Formula, System, Functional, Remark, "E(+1/0) − EV, with EV of amorphous SiO₂ [eV]", "EC − Et (+1/0, a-SiO₂) [eV]", Thermodynamic transition level ε(0/-2) relative to the 4H-SiC valence band maximum [eV], "ε(0/-2) relative to the conduction band minimum of 4H-SiC, measured downward [eV]", "E(0/-2) − EV, with EV of amorphous SiO₂ [eV]", "EC − Et (0/-2, a-SiO₂) [eV]"
a Si vacancy near the interface of nitrided SiO2 on the polar faces of 4H-SiC, "0.6 Å into the 4H-SiC from interface 1, the Si face, (0001), of 4H-SiC against nitrided SiO2, at a site bonded to 3 C + 1 N", HSE06 hybrid DFT, one site in one model; the defect moves or rebonds away from this site; this method missed its lab check, 4.38, 3.09, 2.16, 0.98, 4.71, 2.76